Calculated properties

La2IrZn3Ga4 (P-4m2), 193Ir Mössbauer spectrum by r²SCAN => Ir Mössbauer ΔEQ -2.81 mm/s, electric field gradient Vzz at Ir -18.3 ×10²¹ V/m², (Vxx − Vyy)/Vzz at the Ir site 0.00
IrCu3La6Sr2O16 (C2/m), recoil-free γ-ray resonance absorption by iridium-193 by r²SCAN => Ir Mössbauer ΔEQ -2.98 mm/s, electric field gradient Vzz at Ir -18.9 ×10²¹ V/m², (Vxx − Vyy)/Vzz at the Ir site 0.34
Sr2RuIrSi2 (P-4m2), 193Ir Mössbauer spectrum by r²SCAN => Ir Mössbauer ΔEQ 3.30 mm/s, electric field gradient Vzz at Ir 21.4 ×10²¹ V/m², (Vxx − Vyy)/Vzz at the Ir site 0.00
MnPtAuZn intermetallic (P4mm), recoil-free γ-ray resonance absorption by gold-197 by r²SCAN => Au Mössbauer ΔEQ 0.67 mm/s, electric field gradient Vzz at Au 6.32 ×10²¹ V/m², (Vxx − Vyy)/Vzz at the Au site 0.00
Sr2Ir2Al intermetallic (C2/c), recoil-free γ-ray resonance absorption by iridium-193 by r²SCAN => Ir Mössbauer ΔEQ -4.66 mm/s, electric field gradient Vzz at Ir -29.9 ×10²¹ V/m², (Vxx − Vyy)/Vzz at the Ir site 0.26
Mg2RhIrSn4 intermetallic (Amm2), recoil-free γ-ray resonance absorption by iridium-193 by r²SCAN => Ir Mössbauer ΔEQ -0.59 mm/s, electric field gradient Vzz at Ir -3.80 ×10²¹ V/m², (Vxx − Vyy)/Vzz at the Ir site 0.10
NiAs-type IrSn (P63/mmc), 193Ir Mössbauer spectrum by r²SCAN => Ir Mössbauer ΔEQ -5.21 mm/s, electric field gradient Vzz at Ir -33.8 ×10²¹ V/m², (Vxx − Vyy)/Vzz at the Ir site 0.00
Pt4AuZn10 intermetallic (R-3m), recoil-free γ-ray resonance absorption by gold-197 by r²SCAN => Au Mössbauer ΔEQ 0.76 mm/s, electric field gradient Vzz at Au 7.14 ×10²¹ V/m², (Vxx − Vyy)/Vzz at the Au site 0.00
La5Ir2AuIn2 intermetallic (P4/mbm), recoil-free γ-ray resonance absorption by iridium-193 by r²SCAN => Ir Mössbauer ΔEQ -4.93 mm/s, electric field gradient Vzz at Ir -31.6 ×10²¹ V/m², (Vxx − Vyy)/Vzz at the Ir site 0.26
La8Co4Au intermetallic (C2/m), recoil-free γ-ray resonance absorption by gold-197 by r²SCAN => Au Mössbauer ΔEQ -5.14 mm/s, electric field gradient Vzz at Au -47.6 ×10²¹ V/m², (Vxx − Vyy)/Vzz at the Au site 0.34
IrBi2 intermetallic (P21/c), recoil-free γ-ray resonance absorption by iridium-193 by r2SCAN+rVV10 => Ir Mössbauer ΔEQ 1.81 mm/s, electric field gradient Vzz at Ir 11.3 ×10²¹ V/m², (Vxx − Vyy)/Vzz at the Ir site 0.49
NdAu3Al7 intermetallic (R-3c), recoil-free γ-ray resonance absorption by gold-197 by r²SCAN => Au Mössbauer ΔEQ -0.75 mm/s, electric field gradient Vzz at Au -6.41 ×10²¹ V/m², (Vxx − Vyy)/Vzz at the Au site 0.79
calcium silver gold silicide (CaAgAuSi2) (I-4m2), recoil-free γ-ray resonance absorption by gold-197 by r²SCAN => Au Mössbauer ΔEQ -0.54 mm/s, electric field gradient Vzz at Au -5.11 ×10²¹ V/m², (Vxx − Vyy)/Vzz at the Au site 0.00
KNa2AuS2 (Pnnm), 197Au Mössbauer spectrum by r2SCAN+rVV10 => Au Mössbauer ΔEQ -5.94 mm/s, electric field gradient Vzz at Au -56.0 ×10²¹ V/m², (Vxx − Vyy)/Vzz at the Au site 0.01
Y4MgAg2Au intermetallic (R-3m), recoil-free γ-ray resonance absorption by gold-197 by r²SCAN => Au Mössbauer ΔEQ 1.01 mm/s, electric field gradient Vzz at Au 9.51 ×10²¹ V/m², (Vxx − Vyy)/Vzz at the Au site 0.00
Ba2Ag4AuGa3 intermetallic (P-4m2), recoil-free γ-ray resonance absorption by gold-197 by r²SCAN => Au Mössbauer ΔEQ 1.70 mm/s, electric field gradient Vzz at Au 16.0 ×10²¹ V/m², (Vxx − Vyy)/Vzz at the Au site 0.00
palladium gold germanide (Pd6AuGe) (P4/mmm), recoil-free γ-ray resonance absorption by gold-197 by r²SCAN => Au Mössbauer ΔEQ 0.49 mm/s, electric field gradient Vzz at Au 4.60 ×10²¹ V/m², (Vxx − Vyy)/Vzz at the Au site 0.00
Ti2IrZn5 intermetallic (Pbam), recoil-free γ-ray resonance absorption by iridium-193 by r²SCAN => Ir Mössbauer ΔEQ 2.37 mm/s, electric field gradient Vzz at Ir 13.8 ×10²¹ V/m², (Vxx − Vyy)/Vzz at the Ir site 0.84
strontium chromium iridium oxide (SrCrIrO6) (P312), recoil-free γ-ray resonance absorption by iridium-193 by r²SCAN => Ir Mössbauer ΔEQ 1.98 mm/s, electric field gradient Vzz at Ir 12.0 ×10²¹ V/m², (Vxx − Vyy)/Vzz at the Ir site 0.66
Sc8IrAu2 intermetallic (C2/m), recoil-free γ-ray resonance absorption by iridium-193 by r²SCAN => Ir Mössbauer ΔEQ -2.20 mm/s, electric field gradient Vzz at Ir -14.2 ×10²¹ V/m², (Vxx − Vyy)/Vzz at the Ir site 0.14
IrRuLuBa3O9 (P63mc), recoil-free γ-ray resonance absorption by iridium-193 by r²SCAN => Ir Mössbauer ΔEQ 5.95 mm/s, electric field gradient Vzz at Ir 38.5 ×10²¹ V/m², (Vxx − Vyy)/Vzz at the Ir site 0.10
HfNiAu intermetallic (Cmcm), recoil-free γ-ray resonance absorption by gold-197 by r²SCAN => Au Mössbauer ΔEQ -1.89 mm/s, electric field gradient Vzz at Au -17.7 ×10²¹ V/m², (Vxx − Vyy)/Vzz at the Au site 0.23
YIrGa5 intermetallic (P4/mmm), recoil-free γ-ray resonance absorption by iridium-193 by r²SCAN => Ir Mössbauer ΔEQ 0.76 mm/s, electric field gradient Vzz at Ir 4.92 ×10²¹ V/m², (Vxx − Vyy)/Vzz at the Ir site 0.00
Y3IrAu2In3 intermetallic (P-62m), recoil-free γ-ray resonance absorption by gold-197 by r²SCAN => Au Mössbauer ΔEQ 2.87 mm/s, electric field gradient Vzz at Au 27.1 ×10²¹ V/m², (Vxx − Vyy)/Vzz at the Au site 0.00